Simulation summary

r2SCAN gives Ir-193 Moessbauer spectrometry of copper manganese iridium oxide CuMnIrO₆ in P1̄, no. 2 an Ir isomer shift relative to Ir metal of 0.68 mm/s. r2SCAN predicts that Ir-193 Moessbauer spectrometry of lanthanum iridium platinum arsenide La₂IrPt₃As₄ in P4̄m2, no. 115 has an Ir isomer shift relative to Ir metal of -1.10 mm/s. r2SCAN predicts that Ir-193 Moessbauer spectrometry of IrPd₂Al₈ intermetallic in C2/m, no. 12 has an Ir isomer shift relative to Ir metal of 0.77 mm/s. r2SCAN gives Ir-193 Moessbauer spectrometry of scandium iridium palladium germanide Sc₂IrPd₃Ge₄ in P4̄m2, no. 115 an Ir isomer shift relative to Ir metal of -0.42 mm/s. r2SCAN predicts that Ir-193 Moessbauer spectrometry of potassium iron iridium phosphide KFeIrP₂ in I4̄m2, no. 119 has an Ir isomer shift relative to Ir metal of 0.31 mm/s. r2SCAN+rVV10 predicts that Ir-193 Moessbauer spectrometry of yttrium iridium bromide Y₇IrBr₁₂ in R3̄, no. 148 has an Ir isomer shift relative to Ir metal of 3.53 mm/s. r2SCAN predicts that Ir-193 Moessbauer spectrometry of yttrium gallium iridium oxide YGaIrO₆ in P3̄1c, no. 163 has an Ir isomer shift relative to Ir metal of 0.89 mm/s. r2SCAN predicts that Ir-193 Moessbauer spectrometry of LaNb₂Ir₂ intermetallic in I4/mmm, no. 139 has an Ir isomer shift relative to Ir metal of 2.74 mm/s.